Calculated properties

Crystal	Space group	Case	Theory	Remark	Result
Ga8PAs7	Cm	-	SCAN	-	harmonic mean of the directional hole effective masses 0.087 m₀
monoclinic InCu₂ScO₄	P2/m	-	PBE	doubtful	harmonic mean of the directional hole effective masses 4.152 m₀
orthorhombic NbLa₃O₇	Cmcm	+1.2% axial strain in the [100] direction	LDA	-	harmonic mean of the directional hole effective masses 1.985 m₀; E(ε) − E(0) 1.105 meV per atom; uniaxial stress (+ tensile, − compressive) 2.180 GPa
orthorhombic AlCuSiO₄	I2₁2₁2₁	external pressure of 3 GPa	PBEsol	doubtful	harmonic mean of the directional hole effective masses 5.422 m₀
cubic elpasolite YNaCs₂F₆	-	-	PBE	doubtful	harmonic mean of the directional hole effective masses 6.020 m₀
α-BeCl₂	-	(100) in-plane biaxial strain of -2%	LDA	-	harmonic mean of the directional hole effective masses 2.996 m₀
M'-TaYO₄	-	+1% axial strain in the [010] direction	PBE	-	harmonic mean of the directional hole effective masses 2.250 m₀; E(ε) − E(0) 0.271 meV per atom; uniaxial stress (+ tensile, − compressive) 0.941 GPa
Si2GeO6	C222	-0.8% uniaxial strain along [100]	PBE	doubtful	harmonic mean of the directional hole effective masses 2.857 m₀
trigonal Al₂YbGdO₆	P3̄m1	-	PBEsol	4f moments left out	harmonic mean of the directional hole effective masses 1.181 m₀; highest spin magnetic moment among all atomic sites 6.767 μ_B
tetragonal TaSbO₅	I4mm	external pressure of 2.5 GPa	PBEsol	doubtful	harmonic mean of the directional hole effective masses 1.428 m₀
rhombohedral AlGaO₃	R3m	(0001) in-plane biaxial strain of -1%	PBE+D4	-	harmonic mean of the directional hole effective masses 0.808 m₀; E(ε) − E(0) 3.386 meV per atom; mean in-plane normal stress in the tension-positive convention -5.355 GPa
trigonal AlGaBN₃	P3m1	external pressure of 4.5 GPa	PBEsol	-	harmonic mean of the directional hole effective masses 0.655 m₀